{"formula": "6-atom Rh cluster on TiN(111), with a full layer of O in the places of the next N, and H on one O in three", "case": "most stable configuration found, no reaction with the surface", "xc": "PBEsol", "remark": "the same calculation in r2SCAN+rVV10 missed its lab check; a larger cell may hold a lower, longer shape; rests on an intact structure that is metastable against reacting with the surface; the program warned about an electronic state; an idealized termination", "binding energy per atom relative to isolated adatoms (positive = bound) [eV]": 1.61, "dissociation energy for loss of one atom as an isolated adatom [eV]": 2.42, "E_form per atom (vs. bulk metal) [eV]": 2.55, "average binding energy per atom of the supported cluster, free-atom reference (positive = bound) [eV]": 4.12, "energy cost of dividing into two surface-bound clusters with 4 and 2 atoms [eV]": 4.03, "energy cost of dividing into two surface-bound clusters with 3 and 3 atoms [eV]": 4.76}
{"formula": "2-atom rhodium nucleus on the clean monoclinic HfO2(-111) surface", "case": "most stable configuration found, no reaction with the surface", "xc": "r2SCAN+rVV10", "remark": "this method missed its lab check; rests on an intact structure that is metastable against reacting with the surface", "binding energy per atom relative to isolated adatoms (positive = bound) [eV]": 0.66, "dissociation energy for loss of one atom as an isolated adatom [eV]": 1.32}
{"formula": "Mo cluster (n = 4) deposited on α-cristobalite SiO2(101) with 4.9 Q³ (single) silanols per nm²", "case": "most stable configuration found, no reaction with the surface", "xc": "HSE06+D3(BJ)//r2SCAN+rVV10", "remark": "the same calculation in r2SCAN+rVV10 missed its lab check; may include a change of the surface itself; rests on an intact structure that is metastable against reacting with the surface; the program warned about an electronic state; the flat form isn't level", "binding energy per atom relative to isolated adatoms (positive = bound) [eV]": 1.87}
{"formula": "a 2-atom Ir cluster on bare β-Mo2N(001)", "case": "lowest form found, unreacted with the surface", "xc": "r2SCAN+rVV10", "remark": "this method missed its lab check; rests on an intact structure that is metastable against reacting with the surface; the slab's magnetism may be an artefact", "binding energy per atom relative to isolated adatoms (positive = bound) [eV]": -0.35, "dissociation energy for loss of one atom as an isolated adatom [eV]": -0.70, "E_form per atom (vs. bulk metal) [eV]": 1.51, "average binding energy per atom of the supported cluster, free-atom reference (positive = bound) [eV]": 6.07}
{"formula": "cluster of 5 Mg atoms on Si(111) terminated by a single H on each top Si atom", "case": "most stable configuration found, no reaction with the surface", "xc": "rev-vdW-DF2", "remark": "the same calculation in r2SCAN+rVV10 missed its lab check; a larger cell may hold a lower, longer shape; rests on an intact structure that is metastable against reacting with the surface", "binding energy per atom relative to isolated adatoms (positive = bound) [eV]": 0.25, "dissociation energy for loss of one atom as an isolated adatom [eV]": 0.33, "E_form per atom (vs. bulk metal) [eV]": 0.98, "average binding energy per atom of the supported cluster, free-atom reference (positive = bound) [eV]": 0.39, "energy cost of dividing into two surface-bound clusters with 3 and 2 atoms [eV]": 0.63}
{"formula": "a 5-atom Rh cluster on θ-TaN(0001), with a full layer of NH in the places of the next N", "case": "lowest form found, unreacted with the surface", "xc": "r2SCAN+rVV10", "remark": "this method missed its lab check; the program warned about an electronic state; the slab's magnetism may be an artefact; an idealized termination", "binding energy per atom relative to isolated adatoms (positive = bound) [eV]": 1.41, "E_form per atom (vs. bulk metal) [eV]": 2.56, "average binding energy per atom of the supported cluster, free-atom reference (positive = bound) [eV]": 3.23}
{"formula": "a 2-atom Ta cluster on bare α-Al2O3(0001)", "case": "lowest form found, unreacted with the surface", "xc": "rev-vdW-DF2", "remark": "the same calculation in r2SCAN+rVV10 missed its lab check", "binding energy per atom relative to isolated adatoms (positive = bound) [eV]": 0.99, "dissociation energy for loss of one atom as an isolated adatom [eV]": 1.97, "E_form per atom (vs. bulk metal) [eV]": 3.52, "average binding energy per atom of the supported cluster, free-atom reference (positive = bound) [eV]": 4.73}
{"formula": "Co_4/ML-WSe2 (ML = monolayer)", "case": "most stable configuration found, no reaction with the surface", "xc": "HSE06+D3(BJ)//r2SCAN+rVV10", "remark": "the same calculation in r2SCAN+rVV10 missed its lab check; rests on an intact structure that is metastable against reacting with the surface", "binding energy per atom relative to isolated adatoms (positive = bound) [eV]": 0.86, "average binding energy per atom of the supported cluster, free-atom reference (positive = bound) [eV]": 1.73, "energy cost of dividing into two surface-bound clusters with 2 and 2 atoms [eV]": 1.32}
{"formula": "cluster of 5 Ir atoms on W(110)", "case": "most stable configuration found, no reaction with the surface", "xc": "RPBE", "remark": "the same calculation in r2SCAN+rVV10 missed its lab check", "binding energy per atom relative to isolated adatoms (positive = bound) [eV]": 0.15, "dissociation energy for loss of one atom as an isolated adatom [eV]": 0.30, "E_form per atom (vs. bulk metal) [eV]": -0.62, "average binding energy per atom of the supported cluster, free-atom reference (positive = bound) [eV]": 7.15, "energy cost of dividing into two surface-bound clusters with 3 and 2 atoms [eV]": 0.67}
{"formula": "cluster of 3 W atoms on Pt(111)", "case": "most stable configuration found, no reaction with the surface", "xc": "r2SCAN+rVV10", "remark": "this method missed its lab check; the program warned about an electronic state", "binding energy per atom relative to isolated adatoms (positive = bound) [eV]": 0.31, "dissociation energy for loss of one atom as an isolated adatom [eV]": 1.19, "E_form per atom (vs. bulk metal) [eV]": 1.67, "average binding energy per atom of the supported cluster, free-atom reference (positive = bound) [eV]": 6.68}
{"formula": "6-atom Nb cluster on single-layer hexagonal BN", "case": "most stable configuration found, no reaction with the surface", "xc": "rev-vdW-DF2", "remark": "the same calculation in r2SCAN+rVV10 missed its lab check", "binding energy per atom relative to isolated adatoms (positive = bound) [eV]": 3.66, "dissociation energy for loss of one atom as an isolated adatom [eV]": 4.45, "E_form per atom (vs. bulk metal) [eV]": 2.63, "energy cost of dividing into two surface-bound clusters with 4 and 2 atoms [eV]": 4.71, "energy cost of dividing into two surface-bound clusters with 3 and 3 atoms [eV]": 2.99}
{"formula": "2-atom Ta cluster on Ru(0001), with a full layer of H in fcc hollows", "case": "lowest-energy motif found, surface reactions not excluded", "xc": "PBEsol", "remark": "the same calculation in r2SCAN+rVV10 missed its lab check; it reacts with the surface, and a lower structure may well be missing", "binding energy per atom relative to isolated adatoms (positive = bound) [eV]": 0.61, "E_form per atom (vs. bulk metal) [eV]": 1.16, "average binding energy per atom of the supported cluster, free-atom reference (positive = bound) [eV]": 7.77}
{"formula": "Ag_6 cluster adsorbed on a freestanding MoS2 monolayer with a top-side S vacancy concentration of 1/16", "case": "most stable configuration found, no reaction with the surface", "xc": "PBEsol", "remark": "the same calculation in r2SCAN+rVV10 missed its lab check; each separated part has a vacancy of its own", "binding energy per atom relative to isolated adatoms (positive = bound) [eV]": -0.47, "dissociation energy for loss of one atom as an isolated adatom [eV]": -0.35, "energy cost of dividing into two surface-bound clusters with 4 and 2 atoms [eV]": 0.40, "energy cost of dividing into two surface-bound clusters with 3 and 3 atoms [eV]": -0.20}
{"formula": "Rh_3 cluster on the clean RuAl(110) surface", "case": "most stable configuration found, no reaction with the surface", "xc": "RPBE", "remark": "the same calculation in r2SCAN+rVV10 missed its lab check", "binding energy per atom relative to isolated adatoms (positive = bound) [eV]": 0.28, "dissociation energy for loss of one atom as an isolated adatom [eV]": 0.56, "E_form per atom (vs. bulk metal) [eV]": 0.37, "average binding energy per atom of the supported cluster, free-atom reference (positive = bound) [eV]": 4.61}
{"formula": "Ru_6 cluster on the clean TaC(100) surface", "case": "most stable configuration found, no reaction with the surface", "xc": "r2SCAN+rVV10", "remark": "this method missed its lab check; a larger cell may hold a lower, longer shape", "binding energy per atom relative to isolated adatoms (positive = bound) [eV]": 0.86, "dissociation energy for loss of one atom as an isolated adatom [eV]": 1.01, "E_form per atom (vs. bulk metal) [eV]": 1.20, "average binding energy per atom of the supported cluster, free-atom reference (positive = bound) [eV]": 5.47, "energy cost of dividing into two surface-bound clusters with 4 and 2 atoms [eV]": 1.20, "energy cost of dividing into two surface-bound clusters with 3 and 3 atoms [eV]": 1.11}
{"formula": "a 4-atom Ti cluster on Ta(110)", "case": "lowest form found, unreacted with the surface", "xc": "PBEsol", "remark": "the same calculation in r2SCAN+rVV10 missed its lab check; a cluster changed between flat and heaped in this method; its magnetic state differs between methods", "binding energy per atom relative to isolated adatoms (positive = bound) [eV]": 0.42, "dissociation energy for loss of one atom as an isolated adatom [eV]": 0.62, "E_form per atom (vs. bulk metal) [eV]": 0.07, "average binding energy per atom of the supported cluster, free-atom reference (positive = bound) [eV]": 5.75, "energy cost of dividing into two surface-bound clusters with 2 and 2 atoms [eV]": 0.88}
{"formula": "cluster of 2 Ta atoms on Cu(100)", "case": "most stable configuration found, no reaction with the surface", "xc": "RPBE", "remark": "the same calculation in r2SCAN+rVV10 missed its lab check", "binding energy per atom relative to isolated adatoms (positive = bound) [eV]": 1.12, "dissociation energy for loss of one atom as an isolated adatom [eV]": 2.24, "E_form per atom (vs. bulk metal) [eV]": 2.54, "average binding energy per atom of the supported cluster, free-atom reference (positive = bound) [eV]": 4.94}
{"formula": "a 4-atom Ir cluster on Mo(110)", "case": "lowest form found, unreacted with the surface", "xc": "r2SCAN+rVV10", "remark": "this method missed its lab check", "binding energy per atom relative to isolated adatoms (positive = bound) [eV]": 0.20, "dissociation energy for loss of one atom as an isolated adatom [eV]": 0.38, "E_form per atom (vs. bulk metal) [eV]": -0.04, "average binding energy per atom of the supported cluster, free-atom reference (positive = bound) [eV]": 7.62, "energy cost of dividing into two surface-bound clusters with 2 and 2 atoms [eV]": 0.68}
{"formula": "2-atom silver cluster supported on bare β-Si3N4(0001)", "case": "most stable configuration found, no reaction with the surface", "xc": "rev-vdW-DF2", "remark": "the same calculation in r2SCAN+rVV10 missed its lab check; the surface is metastable, as it has a lower form; the flat form isn't level", "binding energy per atom relative to isolated adatoms (positive = bound) [eV]": 0.24, "dissociation energy for loss of one atom as an isolated adatom [eV]": 0.48, "E_form per atom (vs. bulk metal) [eV]": 0.47, "average binding energy per atom of the supported cluster, free-atom reference (positive = bound) [eV]": 2.30}
{"formula": "cluster of 5 Ni atoms on Ti(0001)", "case": "most stable configuration found, no reaction with the surface", "xc": "r2SCAN+rVV10", "remark": "this method missed its lab check; the slab's magnetism may be an artefact", "binding energy per atom relative to isolated adatoms (positive = bound) [eV]": 0.34, "dissociation energy for loss of one atom as an isolated adatom [eV]": 0.45, "E_form per atom (vs. bulk metal) [eV]": 0.02, "average binding energy per atom of the supported cluster, free-atom reference (positive = bound) [eV]": 4.83, "energy cost of dividing into two surface-bound clusters with 3 and 2 atoms [eV]": 0.53}